{"formula": "MoTaV2S8", "sg": "Pmm2", "xc": "r2SCAN+D3(BJ)", "density of states within about 0.4 eV of the Fermi energy [states/eV per atom]": 0.323, "spin polarization ratio near the Fermi energy [%]": -10.06, "max. atomic spin moment ms [μB]": 0.993}
{"formula": "PdBi2", "sg": "Pa-3", "xc": "MVS", "density of states within about 0.4 eV of the Fermi energy [states/eV per atom]": 0.425}
{"formula": "Hf4Zr3C7", "sg": "Cm", "case": "N substituting for C (site 4 of 7), 1 in 21", "xc": "GGA-PBEsol", "density of states within about 0.4 eV of the Fermi energy [states/eV per atom]": 0.154}
{"formula": "W2NbTa3C3", "sg": "P3m1", "xc": "r²SCAN", "density of states within about 0.4 eV of the Fermi energy [states/eV per atom]": 0.339}
{"formula": "CaAg6Ga4", "sg": "P-6m2", "case": "Pt substituting for Ag (10-fold site), 1 in 18", "xc": "HSE06", "density of states within about 0.4 eV of the Fermi energy [states/eV per atom]": 0.316}
{"formula": "Pd3PtCa2Si4", "sg": "P-4m2", "case": "neutral Pt-on-Pd antisite defect (5-fold site), supercell size: 40 atoms", "xc": "HSE06", "density of states within about 0.4 eV of the Fermi energy [states/eV per atom]": 0.368}
{"formula": "Al2Cu4Sr3", "sg": "C2/m", "xc": "AM05", "density of states within about 0.4 eV of the Fermi energy [states/eV per atom]": 0.519}
{"formula": "Al8AgNi6Pt", "sg": "Cmmm", "case": "neutral Ni-on-Al antisite defect (8-fold site), supercell size: 32 atoms", "xc": "r²SCAN", "density of states within about 0.4 eV of the Fermi energy [states/eV per atom]": 0.429}